Simulation summary

[r2SCAN meta-GGA] PbPa2O6 [P-3m1]: average partial charge on lead by Bader partitioning = 1.48 e, average partial charge on protactinium by Bader partitioning = 2.97 e, average partial charge on oxygen by Bader partitioning = -1.24 e